KAg3Po2 (space group C2/m)
functional: r²SCAN+rVV10
formation energy from the elements: -0.31 eV/atom

BaNi3(P2O7)2 (space group P2_1/c)
functional: r²SCAN+U
formation energy from the elements: -2.37 eV/atom

Na2Y(CO3)2(OH) (space group C2/c)
functional: r²SCAN+rVV10
formation energy from the elements: -2.18 eV/atom

Li4GaSbO6 (space group C2)
functional: r²SCAN
formation energy from the elements: -2.09 eV/atom

YAm5N6 (space group C2/m)
functional: r²SCAN
formation energy from the elements: -1.40 eV/atom

Rb2LiCoH6 (space group P-3m1)
functional: r²SCAN
formation energy from the elements: -0.37 eV/atom

Y5Co2In4 (space group Pbam)
functional: r²SCAN
formation energy from the elements: -0.47 eV/atom

C9H10BrNO4S (space group P-1)
functional: r²SCAN+rVV10
formation energy from the elements: -0.31 eV/atom

CsMnMo2O8 (space group C2/m)
functional: r²SCAN+U
formation energy from the elements: -2.05 eV/atom

Tl5FeBr8 (space group I-4)
functional: r²SCAN+U+rVV10
formation energy from the elements: -0.75 eV/atom

Sc4Pd2CuAl (space group R-3m)
functional: r²SCAN
formation energy from the elements: -0.63 eV/atom

NdNiSn (space group Pnma)
functional: r²SCAN
formation energy from the elements: -0.65 eV/atom